First-principles data

| Compound | Symmetry | Functional | Remark | Isotropic aggregate V_P [km s⁻¹] | Isotropic aggregate V_S [km s⁻¹] | θ_D^el [K] | expt. |
|---|---|---|---|---|---|---|---|
| orthorhombic Hf3ZrMo2Si4 | Amm2, no. 38 | DFT-PBEsol | - | 6.015 | 3.556 | 461.4 | - |
| RuPdAs | F-43m | PET-MAD-S 1.6 (machine-learned potential) | - | 5.311 | 2.789 | 370.3 | - |
| antiperovskite Na3SeH | - | rVV10 | - | 4.630 | 2.834 | 352.0 | - |
| K2Rb2CdP2 | R3m | PBEsol+D3(BJ) | - | 3.394 | 1.768 | 180.1 | - |
| HfZr7N8O4 | Imm2 | DFT-PBEsol | doubtful: it relaxed to a cell whose proportions differ from the given one's by over 8% | 6.671 | 2.886 | 374.0 | - |
| triclinic Li2Cd2In2Te5Se | P1, no. 1 | DFT-PBEsol | - | 2.974 | 1.513 | 159.5 | - |
| triclinic Cu2ZnCdGa2S6 | P1, no. 1 | HSEsol | - | 5.244 | 2.700 | 334.8 | - |
| Mg5Zr3Ta | Imm2 | DFT-PBEsol | - | 4.587 | 2.564 | 305.6 | - |
| Mn3FeC4 | Pmm2 | DFT-r2SCAN | - | 6.445 | 3.467 | 535.2 | - |
| cubic TiAuAl | F-43m, no. 216 | HISS | - | 5.277 | 2.848 | 358.8 | - |
| NaCl-type gallium(III) arsenide | - | GFN1-xTB (tight binding) | - | 4.069 | 1.959 | 243.2 | GaAs (F-43m): longitudinal speed of sound = 5.24 km/s, transverse speed of sound = 3.35 km/s (300 K); GaAs (zincblende, F-43m): Debye temperature = 346 K (from elastic constants) |
| ZnAlGaSe4 | Imma | DFT-r2SCAN | - | 4.808 | 2.583 | 308.8 | - |
| orthorhombic Sc4Cu4Al4InSn3 | Immm, no. 71 | DFT-PBEsol | - | 5.346 | 3.136 | 399.5 | - |
| Ba3AlO | Pm-3m | MACE-MPA-0 (machine-learned potential) | - | 3.586 | 2.108 | 216.9 | - |
| orthorhombic YRuO3 | Pnma, no. 62 | DFT-PBEsol | - | 6.496 | 3.098 | 464.2 | - |
| hexagonal Ta3TiCu3 | P-6m2, no. 187 | DFT-PBEsol | - | 4.896 | 2.598 | 352.5 | - |
| FeCo3Ge | Cmcm | DFT-r2SCAN | - | 6.003 | 3.304 | 486.3 | - |
| orthorhombic Zr2TiPt2NiGe3 | Imm2, no. 44 | DFT-PBEsol | - | 5.164 | 2.726 | 348.0 | - |
| monoclinic Co7Pt3 | C2/m, no. 12 | DFT-PBEsol | - | 5.342 | 2.860 | 415.6 | - |
| zinc-blende cadmium sulphide | - | PET-OMat-S (machine-learned potential) | - | 4.122 | 1.998 | 225.2 | CdS (P63mc): transverse speed of sound = 1.76 km/s, Debye temperature = 219 K; CdS (wurtzite, P63mc): longitudinal speed of sound = 4.24 km/s |
| orthorhombic Mn2Co3Al | Cmmm, no. 65 | DFT-PBEsol | - | 6.966 | 3.896 | 578.6 | - |
| cubic CaMnF6 | Fm-3m, no. 225 | PET-OMat-S (machine-learned potential) | - | 6.141 | 3.238 | 417.0 | - |
| Cs4Mg2Cd2SbAs3 | Fmm2 | DFT-PBEsol | - | 2.780 | 1.673 | 174.1 | - |
| Hf4MoWSi4 | P4/m | DFT-PBEsol | - | 5.592 | 3.308 | 430.4 | - |
| rhombohedral LaY2B6 | R-3m, no. 166 | DFT-r2SCAN | - | 6.528 | 3.768 | 530.8 | - |
| orthorhombic Ni3Pt3Al2 | Fmmm, no. 69 | DFT-PBEsol | - | 5.215 | 2.757 | 391.8 | - |
| triclinic Al4GaN3As2 | P1, no. 1 | DFT-PBEsol | - | 7.105 | 3.951 | 537.3 | - |
| cubic LiPtSn | F-43m, no. 216 | SevenNet-l3i5 (machine-learned potential) | - | 3.388 | 1.275 | 158.9 | - |
| monoclinic InGa2P2Sb | Cm, no. 8 | MACE-MPA-0 (machine-learned potential) | - | 4.535 | 2.455 | 277.3 | - |
| orthorhombic Ba2La2SbAs | Cmcm, no. 63 | DFT-PBEsol | doubtful: it relaxed to a cell whose proportions differ from the given one's by over 8% | 3.082 | 1.621 | 166.2 | - |
| triclinic Sc10FeRu | P-1, no. 2 | DFT-PBEsol | - | 5.327 | 2.968 | 356.8 | - |
| orthorhombic Al6P2As3Sb | Pmm2, no. 25 | DFT-PBEsol | - | 6.033 | 3.378 | 393.6 | - |